Computed values

Within r2SCAN+rVV10 with HSE06 band edges, substitutional nickel on the gallium site in InGaAlSb3 (No. 44) is found to have a ZPL (h⁺ capture at q = -2) of 0.74 eV, a reorganisation energy λ for hole capture by a centre of charge -2 of 0.10 eV, an average phonon energy ⟨ħω⟩ for hole trapping at a defect of charge -2 of 17 meV, a lower bound on the electron–phonon coupling strength (Huang–Rhys S) for hole capture at defect charge -2 of 6.0, a classical hole capture barrier (q = -2) of 0.98 eV and a PL peak position for radiative hole capture by the -2 charge state of 0.64 eV.
Within r2SCAN with HSE06 band edges, substitutional lithium on the zinc site in BeZnSn2As4 (No. 82) is found to have a (−1/0) charge transition level above the VBM of 0.03 eV and a (−1/0) charge transition level below the CBM of 1.12 eV.
Substitutional gallium on the beryllium site in wurtzite BeTe (under the most favorable growth conditions for the defect) was studied in r2SCAN with HSE06 band edges, where its formation energy ΔEf with the Fermi level at the center of the bandgap equals 1.15 eV.
Within DFT-r2SCAN, the (010) orthorhombic Cu2MnGeS4 surface (terminated by 2 S over 2 Cu) is found to have an outward displacement of the outermost S atoms relative to the slab centre of 0.06 Å.
Within DFT-HSE06, substitutional phosphorus on the oxygen site in HfO2 (No. 29) (4a position with (x, y, z) = (0.13, 0.43, 0.36)) (remark: further charges may be stable) is found to have a (+1/+3) charge transition level above the VBM of 2.86 eV, a (+1/+3) charge transition level below the CBM of 3.22 eV, a (−1/+1) charge transition level above the VBM of 3.33 eV and a (−1/+1) charge transition level below the CBM of 2.76 eV.
Within DFT-r2SCAN, the (112) scheelite-type YTaO4 surface (terminated by O over 2 O) is found to have a surface energy σ of 1.26 J/m².
Within DFT-HSE06, the (100) VWO4 surface (No. 109) (terminated by O over VWO2, from the bulk band edges) is found to have an ionization potential (IP) of 5.34 eV.
the (111) SrRh2B2 surface (No. 70) (terminated by Sr over B) was studied in DFT-r2SCAN, where its mean tensile surface stress (τ11 + τ22)/2 equals 1.8 N/m.
Within r2SCAN+U, a randomly substituted solid solution of Ca0.875Sr0.125V4O9 (No. 85) is found to have a mean nearest-neighbour Ca–O distance of 2.44 Å and a mean nearest-neighbour Sr–O distance of 2.54 Å.
O on F's site in BaSnF6 (R-3) was studied in r2SCAN with HSE06 band edges, where its number of unpaired electrons per defect of charge +2 equals 1, its number of unpaired electrons per defect of charge +1 equals 0.00, its number of unpaired electrons per defect of charge 0 equals 1 and its number of unpaired electrons per defect of charge -1 equals 0.00.
the (10-1) Ba2SnTe2Se2 surface (No. 11) (terminated by Ba over Te, from the bulk band edges) was studied in r2SCAN+rVV10, where its electron affinity χ equals 3.22 eV.
Within r2SCAN+U, a random alloy of LuNi0.25Cr0.75O3 (Pnma) is found to have a site-averaged size of the atomic-sphere spin moment on chromium of 2.29 Bohr magnetons and a site-averaged size of the atomic-sphere spin moment on nickel of 1.48 Bohr magnetons.
Substitutional tin on the selenium site in 2H-WSe2 (No. 194) was studied in DD-RSH-CAM, where its (0/+1) charge transition level above the VBM equals 0.12 eV, its (0/+1) charge transition level below the CBM equals 1.39 eV, its (−1/0) charge transition level above the VBM equals 0.70 eV, its (−1/0) charge transition level below the CBM equals 0.82 eV, its (−2/−1) charge transition level above the VBM equals 1.15 eV and its (−2/−1) charge transition level below the CBM equals 0.37 eV.
Within DFT-HSE06, a tellurium antisite on the cadmium site in ordered Mg0.25Cd0.75Te (No. 38) (2a position with (x, y, z) = (0, 0, 0.5)) is found to have a (−2/−1) charge transition level above the VBM of 1.58 eV and a (−2/−1) charge transition level below the CBM of 0.34 eV.
Within DFT-r2SCAN, the (0001) rhombohedral B4C surface (terminated by a half layer of C over 3 B) is found to have a mean tensile surface stress (τ11 + τ22)/2 of 0.4 N/m.
Within r2SCAN+rVV10, ordered Hg0.5Cd0.5S (No. 11) is found to have an exfoliation energy of 32.6 meV/Å^2, an exfoliation energy of 102 meV/atom, a monolayer IP of 5.92 eV and a monolayer electron affinity of 4.43 eV.